First-principles data

We ran r2SCAN+rVV10 on CH3O3PPb (space group R-3) and found that its ⟨V_Bader⟩(Pb) is 24.5 Å^3, its ⟨V_Bader⟩(H) is 7.3 Å^3, its ⟨V_Bader⟩(C) is 12.7 Å^3, its ⟨V_Bader⟩(P) is 3.4 Å^3 and its ⟨V_Bader⟩(O) is 15.8 Å^3.